Simulation summary

We ran r²SCAN on a (321) slab of α-pentatantalum trisilicide and found that its surface formation energy is 2.66 J/m2.
We ran r2SCAN+rVV10 on a (01-13) slab of 2H-lead diiodide and found that its surface formation energy is 0.18 J/m2.